Computed values

1. Zn2TiPbO6 in #146: WC effective mass of electrons 0.36 m_0
2. ordered Ag2TiSTe1.5Se0.5 in #1: r2SCAN meta-GGA effective mass of electrons 0.71 m_0
3. SrRuCdH6 in #8: MVS (remark: doubtful) effective mass of electrons 0.77 m_0
4. PtPN in #198: HSE06 hybrid DFT effective mass of electrons 0.56 m_0